First-principles data

Within revPBE, TaTiC2 (P4/mmm, No. 123) is found to have a density of electronic states g(E) within roughly 0.2 eV on either side of the Fermi level of 0.306 states/eV per atom and an avg. Fermi velocity vF of 6.831 10⁵ m/s. Within PBE, YGa2N3 (P-3m1, No. 164) is found to have an orientationally averaged effective hole mass (harmonic average) of 0.695 m₀, a GH of 73.26 GPa, an isotropic Young's modulus in the Voigt–Reuss–Hill (VRH) scheme of 192.9 GPa, a C11 of 321.3 GPa and a C12 of 122.7 GPa. α-Ti (P63/mmc) was studied in PBE, where its a equals 2.933 Å, its c lattice constant equals 4.643 Å, its density ρ equals 4.596 g cm⁻³ and its mean NN distance equals 2.873 Å. In the lab, it shows a = 2.95, c = 4.686 Å and a density of 4.5 g/cm³ (298 K). Within r2SCAN, Ti2Pt2GeSi (Pmn21, No. 31) (uniaxially strained by -1% along [010]) is found to have an atomic volume of 15.1 Å³/atom.